Computed values

compound & symmetry & case & theory & remark & result \\
\hline
Nb & Im-3m, No. 229 & freestanding [100]-oriented nanowire, 0.79 nm in diameter,, 9 atoms per repeat, 300 K, current along the wire & RPBE on rescaled r2SCAN geometries & not checked against measurements; functionals differ widely on its moments; the k-mesh may miscount a channel & ballistic conductance 11.3 G₀; Sharvin conductance per unit area 1.74 ×10¹⁵ S/m²; ballistic conductance per unit area relative to bulk 0.921; σ/σ_bulk (same constant τ) 0.743; G↑/(G↑ + G↓) in the ballistic limit (↑ = majority spin) 37 % \\
amorphous SiO2 with 4.1 OH/nm² & - & dichlorobis(cyclopentadienyl)hafnium adsorbed on a full inhibitor layer of acetic acid (bound by AcOH + OH* → C2H3O2* + H2O; 3.4 per nm²), less one molecule per cell,, 1.45 nm² cell & rev-vdW-DF2//r2SCAN+rVV10 & not checked against measurements; one patch of a glass that a learned potential made; the slab has a lower form & molecular E_ads, negative for exothermic adsorption -0.88 eV \\
amorphous HfO2 with 6.7 OH/nm² & - & (cyclopentadienyl)tris(dimethylamido)hafnium adsorbed on a full inhibitor layer of trimethoxy(propyl)silane (bound by Si(nPr)(OMe)3 + H* → SiC5H13O2* + CH4O; 2.5 per nm²), less one molecule per cell,, 1.19 nm² cell & transition-state theory on rev-vdW-DF2//r2SCAN+rVV10 & not checked against measurements; one patch of a glass that a learned potential made; with estimated vibrations & Arrhenius E_des for intact molecular desorption at 250 °C 0.81 eV; decadic logarithm of the molecular desorption rate constant in s⁻¹ at 150 °C 9.4; decadic logarithm of the molecular desorption rate constant in s⁻¹ at 250 °C 11.3; decadic logarithm of the molecular desorption rate constant in s⁻¹ at 350 °C 12.5 \\
single gold adatom on suspended monolayer ZrS2 (1T polytype) without defects & - & - & r2SCAN+rVV10 & not checked against measurements & through-sheet diffusion barrier from where the atom lands 2.18 eV \\
gaseous Co(CO)3(NO) & - & - & PBE0-D3(BJ) & - & μ 0.16 D; E(HOMO) -7.12 eV; calculated ΔE_HOMO-LUMO 5.08 eV; ZPVE 85.8 kJ mol⁻¹; standard absolute entropy, 298 K 400 J/(mol K) \\
amorphous gallium-zinc oxide (1:1 Ga:Zn) & - & Ga atom (neighbours O at 1.86, 1.87, 1.87 and 1.88 Å; nearest metal Ga at 2.84 Å; 4.26 Å from the defect) at an O vacancy (charge +1; the missing O was bonded to 2 Ga and 2 Zn; nearest metals Zn at 1.9 Å, Ga at 2.0 Å, Ga at 2.5 Å, Zn at 2.6 Å and Zn at 3.1 Å) & DFT (r2SCAN) & not checked against measurements; a learned potential made the glass; this method's Ga and In couplings were 30 to 70% too small in two measured radicals; the isotropic part lacks core polarization; this form is never the stable one in HSE06 & ⁶⁹Ga Fermi-contact hyperfine constant 81.5 MHz; ⁶⁹Ga principal HFCC (smallest in magnitude) 77.8 MHz; intermediate-magnitude principal component of the gallium-69 hyperfine interaction 78.3 MHz; gallium-69 principal hyperfine parameter A of largest magnitude 88.5 MHz \\
clean Ru(0001) & - & reaction [C2H5O]* + Ru(dmbd)(CO)3 → [C2H5O]Ru(dmbd)(CO)2* + CO (Ru(dmbd)(CO)3 = tricarbonyl(2,3-dimethylbutadiene)ruthenium) at a full inhibitor layer of ethanol (bound by EtOH → C2H5O* + ½ H2; 5.7 per nm²), 1.57 nm² cell, gas at 10 Pa & transition-state theory on r2SCAN+rVV10 & not checked against measurements; a spectator ligand has slipped on or left its metal; an unconfirmed saddle; other bonds change too; the separated products may be too high; with estimated vibrations & log10 of the net rate per site in s⁻¹ at 150 °C, ignoring competing reactions -20.4; log10 of the net rate per site in s⁻¹ at 250 °C, ignoring competing reactions -17.0; log10 of the net rate per site in s⁻¹ at 350 °C, ignoring competing reactions -14.7 \\
the Σ9 (221)[1-10] symmetric tilt grain boundary in rock-salt ZrN & - & - & DFT (r2SCAN) & not checked against measurements & γ_GB 2.142 J/m^2; interfacial excess volume per unit area 0.57 Å \\
clean Cu(111) & - & RuO4 adsorbed on a full inhibitor layer of acetic acid (bound by AcOH → C2H3O2* + ½ H2; 6.7 per nm²), less one molecule per cell,, 1.48 nm² cell & optB88-vdW//r2SCAN+rVV10 & not checked against measurements; the inhibitors move aside, over an unknown barrier & molecular E_ads, negative for exothermic adsorption -1.75 eV \\
the gas-phase dissociative electron attachment e⁻ + Cu(OEt) → Cu + OEt⁻ & - & - & B2GP-PLYP-D3(BJ)//ωB97X-D3(BJ) & not checked against measurements & thermodynamic energy threshold E_thr at 0 K 0.93 eV \\
polar orthorhombic (Pca21) ZrO2 with Ce on 6.25% of the cation sites & - & (001) film at +2% biaxial strain, one quasi-random Zr30Ce2O64 cell & DFT (PBEsol) & not checked against measurements & average low-frequency dielectric constant at constant strain 30.5; static relative permittivity ε_r along the film normal at constant strain 31.6; ε_∞ (mean) 5.68; κ along the long axis a (static, fixed strain) 25.0; ε_b at fixed strain (static) 34.9; ε_33^S (static, polar axis c) 31.6 \\
a-InGaZnO (In:Ga:Zn = 4:2:3) & - & O atom (bonded to 3 In; 3.03 Å from the defect) at interstitial H (charge -1; as a hydroxyl; nearest metals Zn at 2.6 Å, In at 2.6 Å, In at 2.7 Å, Ga at 2.8 Å and Ga at 3.1 Å) & DFT (r2SCAN) & such values missed their lab check; a learned potential made the glass; it may ionize in a larger cell; metals trap two of the electrons, and in HSE06 such forms are almost never as stable as charge +1 & ¹⁷O quadrupole coupling constant (C_Q) 5.38 MHz; quadrupolar asymmetry parameter η_Q 0.27 \\
amorphous In-Ga-Zn oxide (In:Ga:Zn = 2:1:2) & - & O atom (bonded to 1 In, 1 Ga and 1 Zn; 3.68 Å from the defect) at an O vacancy (charge +2; the missing O was bonded to 2 In, 1 Ga and 1 Zn; nearest metals Zn at 2.0 Å, Ga at 2.4 Å, In at 2.4 Å, In at 2.4 Å and Zn at 3.2 Å) & HSE06 on r2SCAN geometries & such values missed their lab check; a learned potential made the glass; includes a lasting rearrangement of the glass & ¹⁷O quadrupole coupling constant (C_Q) 2.96 MHz \\
gas-phase reaction Al(CH3CH(CH3)O)(CH3)2 + cyclo[OSiH2OSiH2OSiH2] → Al(OSiH2OSiH2OSiH2OCH(CH3)2)(CH3)2 & - & second reactant: a molecular model of a siloxane ring of three Si; surface modeled: silica & transition-state theory with Eckart tunneling on ωB97M-V//ωB97X-D3(BJ) & not checked against measurements; overstated, as the saddle lies below the reactants & log10 per-collision reaction probability (HPL, 100 °C) 0.0; log10 per-collision reaction probability (HPL, 200 °C) 0.0; log10 per-collision reaction probability (HPL, 300 °C) -0.3; log10 per-collision reaction probability (HPL, 400 °C) -1.1 \\
P-doped SiGe (F-43m, 8.7×10²⁰ cm⁻³, 3.7% of Ge sites substituted) & - & ordered alloy, periodic array of neutral dopants, at the undoped r2SCAN lattice, no spin-orbit coupling & LAK on r2SCAN geometries & not checked against measurements & folding-corrected band slope dE/dk at the Fermi surface relative to the undoped band's 0.97; Bloch spectral weight of the unfolded band at the Fermi level E_F 92 %; phosphorus admixture in the band at the Fermi energy 6.4 %; host band weight on the substitution site before doping (at the Fermi surface) 2.0 % \\
cuprite Cu2O & - & Mg_Cu defect, charge +1, atom: Cu with 2 O at 2.03 to 2.04 Å and 4 Cu at 2.32 to 2.62 Å, 2.8 Å from the defect & DFT (r2SCAN) & - & net Bader charge on Cu in the ground state 0.41 e; change in Cu Bader charge relative to the perfect crystal -0.14 e \\
a 5-atom Cu cluster on β-Si3N4(10-10) with 4.5 NH2 and 4.5 NH per nm² & - & lowest flat-lying form & r2SCAN+rVV10 & - & shortest Cu-Cu internuclear distance in the cluster 2.31 Å; shortest bond length to surface N 1.97 Å; sum of the Bader charges of the cluster atoms -0.12 e; cluster net spin magnetic moment from Hirshfeld analysis 0.8 Bohr magnetons; adhesion energy relative to the free cluster frozen in its supported geometry (positive = bound) 3.44 eV \\
gaseous Al(SH) & - & name: (sulfanyl)aluminium & ωB97X-D3(BJ) & - & energy of zero-point vibrations 0.228 eV \\
an isolated pair of neutral Cl and Ta atoms & - & lowest electronic state found, relative to the separate atoms & scalar-relativistic r2SCAN & not checked against measurements & interatomic potential energy U(r) at r = 0.3 Å 7247.3 eV; interatomic potential energy U(r) at r = 0.35 Å 4840.0 eV; interatomic potential energy U(r) at r = 0.4 Å 3349.3 eV; interatomic potential energy U(r) at r = 0.45 Å 2357.8 eV; interatomic potential energy U(r) at r = 0.5 Å 1686.9 eV; interatomic potential energy U(r) at r = 0.6 Å 921.3 eV \\
a single Ge adatom on Si(111), with one H on each top Si atom & - & - & DFT (PBEsol) & not checked against measurements; it has partly or wholly broken a bond of the surface & E_b of the adatom relative to the free atom (negative = bound) -2.307 eV \\
antipolar orthorhombic (Pbca) ZrO2 with Ce on 12.5% of the cation sites, with the dopants filling adjacent cation planes in turn, normal to the polar phase's a axis & - & stress-free, Zr28Ce4O64 cell & HSE06 on r2SCAN+rVV10 geometries & not checked against measurements & calculated energy gap (counting any defect levels) 3.91 eV \\
InGaZnO4 & P2/m, No. 10 & Al_Ga–F_i pair, Ga and Zn ordered in rows, charge 0, spin 1/2, about C1 symmetry, nucleus: O with 1 Ga at 1.83 Å, 1 Al at 2.07 Å and 1 Zn at 2.20 Å, with the most spin & hybrid DFT (HSE06) & - & isotropic part of the ¹⁷O hyperfine tensor -45.8 MHz; anisotropic ¹⁷O hyperfine coupling constant b (A∥ = a + 2b) -111 MHz; eQV_zz/h at the ¹⁷O nucleus -11.1 MHz; electric field gradient asymmetry parameter 0.38; N↑ − N↓ in the atom's Voronoi cell 0.702 electrons; site-projected net spin of s character (PAW sphere) 0.011 electrons \\
HfZrO4 & Pc & Fe on Hf's site, polar orthorhombic phase, Hf and Zr in alternate (001) planes, charge 0, spin 3, about C1 symmetry, nucleus: O with 1 Fe at 2.09 Å, 1 Hf at 2.31 Å and 1 Zr at 2.32 Å, 2.09 Å from the atom with the most spin & hybrid DFT (HSE06) & a lower, rearranged state exists & ¹⁷O principal hyperfine coupling constant (smallest in magnitude) 1.26 MHz; ¹⁷O HFC principal value A_ii (second largest in magnitude) 6.89 MHz; largest-magnitude principal value of the ¹⁷O hyperfine tensor -54.3 MHz; core-polarization contribution to the ¹⁷O isotropic hyperfine coupling constant 19.3 MHz \\
CH2OH* → HCHO* + H* on the Si/Ti-terminated C54-TiSi2(131) surface (lattice parameters a < b < c) & - & - & harmonic transition-state theory on RPBE//rev-vdW-DF2 & - & log10 k_fwd (s⁻¹) at 200 °C 8.1; log10 k_fwd (s⁻¹) at 300 °C 8.9; log10 k_fwd (s⁻¹) at 400 °C 9.4; log10 of the reverse rate constant in s⁻¹ at 300 °C, per site at unit coverages 3.1 \\
RuAl(110) / TiN(111) (Ti-terminated) coincidence interface containing interstitial C & - & one solute atom per 1.64 nm², matched at 13:21 surface cells, rotated by 11.3°, TiN strained by 1.7% and -1.2% & DFT (r2SCAN) & not checked against measurements; an idealized interface, with no sites tried inside the TiN; the conductor would break within itself first & energy to move a solute from an interstitial site in bulk RuAl to the TiN fracture surface (negative if bound) -1.14 eV \\
gas-phase dissociative electron attachment e⁻ + Nb(vinyl)F4 → Nb(vinyl)F3⁻ + F & - & - & r2SCAN-D4//ωB97X-D3(BJ) & not checked against measurements; a ground state's spin is unsure & thermodynamic energy threshold E_thr at 0 K 4.38 eV \\
H loss from cyclo[CH2CH2CH2CH2CH2]* to the surface, giving cyclo[CH2CH2CH2CH2CH]* + H*, on W(110) & - & - & harmonic transition-state theory on RPBE//rev-vdW-DF2 & - & log10 of the reverse rate constant in s⁻¹ at 300 °C, per site at unit coverages 4.5; log10 of the reactive uptake coefficient per gas-surface collision at T = 300 °C -11.9 \\
MoO(NH2)* on the Mo/N-terminated β-Mo2N(001) surface & - & - & rev-vdW-DF2 & - & q_Bader(ads) -0.64 e; work function change upon adsorption at one adsorbate per 1.08 nm² -0.23 eV; ω_max of the adsorbate (harmonic) 3408 cm-1 \\
RhO(acac)* dissociation to Rh(acac)* + O* on the (211) surface of rhodium & - & acac: acetylacetonate & rev-vdW-DF2 & this method puts whole depositions too far uphill & reaction energy relative to isolated adsorbed species, without coadsorbate interactions -0.03 eV \\
HCl-covered rutile TiO2(110) (1.7 HCl/nm², initially bare) & - & reaction HCl(g) → HCl(surface, split or whole), 1.15 nm² cell & r2SCAN+rVV10 & not checked against measurements; sensitive to the slab's thickness & ΔE_r averaged over coverage from 0 to this value -1.49 eV; mean differential reaction energy over the coverage step from 0.9 per nm² to this coverage -1.44 eV \\
gaseous Al(iPr)3 & - & name: triisopropylaluminium & ωB97M-V//ωB97X-D3(BJ) & not checked against measurements & adiabatic electron affinity EA_ad 0.11 eV; anion VDE 0.77 eV \\
one B atom on free-standing monolayer h-BN with a single B vacancy & - & - & HSE06-D3(BJ) on r2SCAN+rVV10 geometries & barely checked against measurements & energy released on binding the free atom at its most stable site 16.81 eV; energy relative to an adatom on the pristine sheet (at its deepest site) -16.22 eV \\